Calculated properties

We ran harmonic transition-state theory on rev-vdW-DF2 on the dissociation of adsorbed HCHO into HCO* and H* on Ru(0001) carrying 0.6 p-cymene per nm² (1.59 nm² cell, cymene: p-cymene) (remark: this method missed its lab check on clean surfaces' barriers) and found that its log10 of the forward rate constant in s⁻¹ (200 °C) is 13.0, its log10 of the forward rate constant in s⁻¹ (300 °C) is 13.1 and its log10 of the forward rate constant in s⁻¹ (400 °C) is 13.1.
When the reaction cyclo[C(C)CHCHCHCH]* → CHCHCHCHCC* on Rh(100) is calculated with harmonic transition-state theory on rev-vdW-DF2 (remark: this method missed its lab check on barriers), the log10 of the forward rate constant in s⁻¹ (200 °C) is 4.8, the log10 of the forward rate constant in s⁻¹ (300 °C) is 6.3, the log10 of the forward rate constant in s⁻¹ (400 °C) is 7.3 and the log10 of the backward rate constant in s⁻¹ (300 °C) is 7.3.
We ran harmonic transition-state theory on optB88-vdW//rev-vdW-DF2 on the reaction Ir(CH2CHCHCH2)(Cp)* → Ir(CH2CHCHCH2)* + (Cp)* on Ir(211) (remark: the same calculation in rev-vdW-DF2 missed its lab check on barriers; DFT didn't follow the whole path) and found that its log10 of the forward rate constant in s⁻¹ (200 °C) is 12.6, its log10 of the forward rate constant in s⁻¹ (300 °C) is 12.6, its log10 of the forward rate constant in s⁻¹ (400 °C) is 12.6 and its log10 of the backward rate constant in s⁻¹ (300 °C, per site at unit coverages) is -3.7.
When Al(CH₃)ClI(ads) → AlClI(ads) + CH₃(ads) on Al/Cu-terminated θ CuAl₂(101) is calculated with harmonic transition-state theory on r²SCAN+rVV10//rev-vdW-DF2 (remark: the same calculation in rev-vdW-DF2 missed its lab check on barriers), the log10 of the forward rate constant in s⁻¹ (200 °C) is 5.6, the log10 of the forward rate constant in s⁻¹ (300 °C) is 6.8, the log10 of the forward rate constant in s⁻¹ (400 °C) is 7.6, the log10 of the backward rate constant in s⁻¹ (300 °C, per site at unit coverages) is 7.8 and the log10 of the reaction probability per collision from the gas (300 °C) is 0.0.
When the reaction Hf(N(CH3)2)3(Cp)* → Hf(N(CH3)2)2(Cp)* + N(CH3)2* on Si-terminated HfSi(210) (axes b < c < a) is calculated with harmonic transition-state theory on optB88-vdW//rev-vdW-DF2 (remark: the same calculation in rev-vdW-DF2 missed its lab check on barriers; DFT didn't follow the whole path), the log10 of the forward rate constant in s⁻¹ (200 °C) is 7.8, the log10 of the forward rate constant in s⁻¹ (300 °C) is 8.5, the log10 of the forward rate constant in s⁻¹ (400 °C) is 9.0, the log10 of the backward rate constant in s⁻¹ (300 °C, per site at unit coverages) is -3.8 and the log10 of the reaction probability per collision from the gas (300 °C) is 0.0.
When the surface reaction MoO₂F₂_ads → MoOF₂_ads + O_ads on Mo(110) with 10.7 × 10¹⁴ cm⁻² of preadsorbed O (A = 1.12 nm²) is calculated with harmonic transition-state theory on optB88-vdW//rev-vdW-DF2 (remark: the same calculation in rev-vdW-DF2 missed its lab check on clean surfaces' barriers; the layer rearranges into a higher form than its reference, and a lower one may exist; the layer has a lower arrangement that the search missed; the barrier may be far too high, as the path may not begin at the reactant's lowest pose), the log10 of the forward rate constant in s⁻¹ (200 °C) is 3.2, the log10 of the forward rate constant in s⁻¹ (300 °C) is 4.9 and the log10 of the forward rate constant in s⁻¹ (400 °C) is 6.0.
We ran harmonic transition-state theory on optB88-vdW//rev-vdW-DF2 on the reaction Ni(EtCp)2* → Ni(EtCp)* + (EtCp)* on Al/Ni-terminated NiAl(110) precovered with 11.0 H per nm² (A = 1.64 nm²) (remark: the same calculation in rev-vdW-DF2 missed its lab check on clean surfaces' barriers; may be too fast, as any rise to the separated fragments isn't counted) and found that its log10 of the forward rate constant in s⁻¹ (200 °C) is 6.0, its log10 of the forward rate constant in s⁻¹ (300 °C) is 6.9 and its log10 of the forward rate constant in s⁻¹ (400 °C) is 7.6.
When SiH₄* → SiH₃* + H* on Ru/Si-terminated CsCl-type RuSi(110) with 14.4 Si/nm² preadsorbed (A = 0.97 nm²) is calculated with harmonic transition-state theory on optB88-vdW//rev-vdW-DF2 (remark: the same calculation in rev-vdW-DF2 missed its lab check on clean surfaces' barriers; the surface itself rearranges), the log10 of the forward rate constant in s⁻¹ (200 °C) is 2.2, the log10 of the forward rate constant in s⁻¹ (300 °C) is 3.8, the log10 of the forward rate constant in s⁻¹ (400 °C) is 4.9, the log10 of the backward rate constant in s⁻¹ (300 °C, per site at unit coverages) is 0.0 and the log10 of the reaction probability per collision from the gas (300 °C) is -7.8.
We ran harmonic transition-state theory on rev-vdW-DF2 on the reaction TiCpCl3* → TiCpCl2* + Cl* on Si-terminated C54-TiSi2(111) precovered with 3.7 N(CH3)2 per nm² (A = 1.36 nm²) (remark: this method missed its lab check on clean surfaces' barriers; the layer rearranges into a higher form than its reference, and a lower one may exist; may be too fast, as any rise to the separated fragments isn't counted) and found that its log10 of the forward rate constant in s⁻¹ (200 °C) is -0.6, its log10 of the forward rate constant in s⁻¹ (300 °C) is 1.7, its log10 of the forward rate constant in s⁻¹ (400 °C) is 3.4 and its log10 of the reaction probability per collision from the gas (300 °C, if the layer doesn't block it) is -9.8.
When the reaction cyclo[C(CH3)(NCH3)N(CH3)SiH]* → cyclo[C(CH3)(NCH3)N(CH3)Si]* + H* on Ni/Si-terminated NiSi(010) (axes b < a < c) is calculated with harmonic transition-state theory on r²SCAN+rVV10//rev-vdW-DF2 (remark: the same calculation in rev-vdW-DF2 missed its lab check on barriers; only an estimate, as no saddle converged), the log10 of the forward rate constant in s⁻¹ (200 °C) is 11.2, the log10 of the forward rate constant in s⁻¹ (300 °C) is 11.4 and the log10 of the forward rate constant in s⁻¹ (400 °C) is 11.5.
We ran harmonic transition-state theory on rev-vdW-DF2 on SiClF* dissociation to SiCl* + F* on the CoSi₂(110) surface exposing both Co and Si (remark: this method missed its lab check on barriers) and found that its log10 of the forward rate constant in s⁻¹ (200 °C) is 5.7, its log10 of the forward rate constant in s⁻¹ (300 °C) is 6.9, its log10 of the forward rate constant in s⁻¹ (400 °C) is 7.7 and its log10 of the backward rate constant in s⁻¹ (300 °C, per site at unit coverages) is 4.6.
When the reaction MoCp2* → Mo(Cp)* + (Cp)* on Si-terminated Mo5Si3(110) is calculated with harmonic transition-state theory on rev-vdW-DF2 (remark: this method missed its lab check on barriers; the barrier may be far too high, as the path may not begin at the reactant's lowest pose; the saddle is mainly another motion than the bond's breaking), the log10 of the forward rate constant in s⁻¹ (200 °C) is 2.9, the log10 of the forward rate constant in s⁻¹ (300 °C) is 4.8, the log10 of the forward rate constant in s⁻¹ (400 °C) is 6.2 and the log10 of the backward rate constant in s⁻¹ (300 °C, per site at unit coverages) is 0.4.
When the MoSi₂(110) surface step SiHI₂(a) → SiI₂(a) + H(a) (tetragonal phase, Mo/Si-terminated) is calculated with harmonic transition-state theory on optB88-vdW//rev-vdW-DF2 (remark: the same calculation in rev-vdW-DF2 missed its lab check on barriers), the log10 of the forward rate constant in s⁻¹ (200 °C) is 4.1, the log10 of the forward rate constant in s⁻¹ (300 °C) is 5.7, the log10 of the forward rate constant in s⁻¹ (400 °C) is 6.9 and the log10 of the backward rate constant in s⁻¹ (300 °C, per site at unit coverages) is 6.9.
We ran harmonic transition-state theory on r²SCAN+rVV10//rev-vdW-DF2 on Al(CH₃)₃Cl(a) → Al(CH₃)₂Cl(a) + CH₃(a) on the tungsten (110) surface (remark: the same calculation in rev-vdW-DF2 missed its lab check on barriers; a bond is so stretched that an adsorbate may be little more than its pieces) and found that its log10 of the forward rate constant in s⁻¹ (200 °C) is 12.5, its log10 of the forward rate constant in s⁻¹ (300 °C) is 12.5 and its log10 of the forward rate constant in s⁻¹ (400 °C) is 12.5.
We ran harmonic transition-state theory on r²SCAN+rVV10//rev-vdW-DF2 on the reaction C2H5* → C2H4* + H* on Al/Ru-terminated RuAl(110) (remark: the same calculation in rev-vdW-DF2 missed its lab check on barriers; the slab's lower magnetic state isn't used) and found that its log10 of the forward rate constant in s⁻¹ (200 °C) is 12.7, its log10 of the forward rate constant in s⁻¹ (300 °C) is 12.8, its log10 of the forward rate constant in s⁻¹ (400 °C) is 12.9 and its log10 of the backward rate constant in s⁻¹ (300 °C, per site at unit coverages) is 7.6.
When the reaction Ta(HN(CH3)2)(N(CH3)2)4(NH2)* → Ta(N(CH3)2)4(NH2)* + HN(CH3)2* on N-terminated ε-TaN(10-11) is calculated with harmonic transition-state theory on rev-vdW-DF2 (remark: this method missed its lab check on barriers), the log10 of the forward rate constant in s⁻¹ (200 °C) is 10.4, the log10 of the forward rate constant in s⁻¹ (300 °C) is 11.0, the log10 of the forward rate constant in s⁻¹ (400 °C) is 11.4 and the log10 of the backward rate constant in s⁻¹ (300 °C, per site at unit coverages) is -12.5.
We ran harmonic transition-state theory on rev-vdW-DF2 on the TaBr₅* + Si* → TaBr₄* + SiBr* step on Si-terminated TaSi₂(101̄2) bearing a Si precoverage of 11.8 atoms per nm² (A = 1.53 nm²) (remark: this method missed its lab check on clean surfaces' barriers; the surface itself rearranges; may be too fast, as any rise to the separated fragments isn't counted) and found that its log10 of the forward rate constant in s⁻¹ (200 °C, per site at unit coverages) is 5.8, its log10 of the forward rate constant in s⁻¹ (300 °C, per site at unit coverages) is 7.1 and its log10 of the forward rate constant in s⁻¹ (400 °C, per site at unit coverages) is 8.0.
We ran harmonic transition-state theory on r²SCAN+rVV10//rev-vdW-DF2 on the reaction Ni(CH2CHCH2)* → Ni(CH2CCH2)* + H* on Ni-terminated δ-Ni2Si(100) (axes b < a < c) precovered with 8.6 SiCl per nm² (1.05 nm² cell) (remark: the same calculation in rev-vdW-DF2 missed its lab check on clean surfaces' barriers; the layer rearranges into a lower form than its reference; the layer has a lower arrangement that the search missed; counts from the reactant's rearranged layer; the top may be too high, as its layer is in a higher form than the reactant's; a lower path may have been missed; no saddle, and the path may rise further) and found that its log10 of the forward rate constant in s⁻¹ (200 °C) is -17.4, its log10 of the forward rate constant in s⁻¹ (300 °C) is -12.3 and its log10 of the forward rate constant in s⁻¹ (400 °C) is -8.7.
When *CCNH → *CCN + *H over Pt(111) is calculated with harmonic transition-state theory on RPBE//rev-vdW-DF2, the log10 of the forward rate constant in s⁻¹ (200 °C) is 2.5, the log10 of the forward rate constant in s⁻¹ (300 °C) is 4.3, the log10 of the forward rate constant in s⁻¹ (400 °C) is 5.6 and the log10 of the backward rate constant in s⁻¹ (300 °C, per site at unit coverages) is 1.6.
When the splitting of an AlCl adsorbate into aluminum and chlorine adatoms on the Ni₂Al₃(101̄1) face terminated by its aluminum layer is calculated with harmonic transition-state theory on r²SCAN+rVV10//rev-vdW-DF2 (remark: the same calculation in rev-vdW-DF2 missed its lab check on barriers; the saddle has no imaginary mode on a rigid slab), the log10 of the forward rate constant in s⁻¹ (200 °C) is 6.9, the log10 of the forward rate constant in s⁻¹ (300 °C) is 7.9, the log10 of the forward rate constant in s⁻¹ (400 °C) is 8.6, the log10 of the backward rate constant in s⁻¹ (300 °C, per site at unit coverages) is 5.3 and the log10 of the reaction probability per collision from the gas (300 °C) is 0.0.
We ran harmonic transition-state theory on RPBE//rev-vdW-DF2 on the reaction Al(CH3)3* → Al(CH3)2* + CH3* on Al/Sc-terminated Al3Sc(111) precovered with 2.5 Me-amd per nm² (2.03 nm² cell, Me-amd: N,N'-dimethylacetamidinate) (remark: the layer rearranges into a higher form than its reference, and a lower one may exist; the barrier may be too high, as the path starts above the reactants' lowest state; the surface itself rearranges; the reactant is unbound in this method, so this means little) and found that its log10 of the forward rate constant in s⁻¹ (200 °C) is 3.9, its log10 of the forward rate constant in s⁻¹ (300 °C) is 5.5 and its log10 of the forward rate constant in s⁻¹ (400 °C) is 6.6.
When the reaction Hf(cyclo[C(CH2)CHCHCHCH])(CH3O)(MeCp)(CH3)* → Hf(CH3O)(MeCp)(CH3)* + cyclo[C(CH2)CHCHCHCH]* on Hf/N-terminated HfN(100) is calculated with harmonic transition-state theory on r²SCAN+rVV10//rev-vdW-DF2 (remark: the same calculation in rev-vdW-DF2 missed its lab check on barriers; an adsorbate's ring lies on the surface, and has nearly left its metal; the saddle has no imaginary mode on a rigid slab), the log10 of the forward rate constant in s⁻¹ (200 °C) is 9.0, the log10 of the forward rate constant in s⁻¹ (300 °C) is 9.8 and the log10 of the forward rate constant in s⁻¹ (400 °C) is 10.4.
We ran harmonic transition-state theory on rev-vdW-DF2 on the reaction AlCl3I* → AlCl2I* + Cl* on Al/Cu-terminated η2-CuAl(001) (axes b < c < a) (remark: this method missed its lab check on barriers) and found that its log10 of the forward rate constant in s⁻¹ (200 °C) is 12.4, its log10 of the forward rate constant in s⁻¹ (300 °C) is 12.4, its log10 of the forward rate constant in s⁻¹ (400 °C) is 12.4 and its log10 of the backward rate constant in s⁻¹ (300 °C, per site at unit coverages) is 10.4.
When Ni(CH₂CHCH₂)₂(ads) → Ni(CH₂CHCH₂)(CH₂CCH₂)(ads) + H(ads) on NiSi₂(111) (Si termination, Si precoverage 15.6 nm⁻²) (A = 1.15 nm²) is calculated with harmonic transition-state theory on r²SCAN+rVV10//rev-vdW-DF2 (remark: the same calculation in rev-vdW-DF2 missed its lab check on clean surfaces' barriers; the barrier may be too low, as DFT didn't follow the whole path; may be too fast, as any rise to the separated fragments isn't counted), the log10 of the forward rate constant in s⁻¹ (200 °C) is -5.3, the log10 of the forward rate constant in s⁻¹ (300 °C) is -1.8, the log10 of the forward rate constant in s⁻¹ (400 °C) is 0.6 and the log10 of the reaction probability per collision from the gas (300 °C) is -2.6.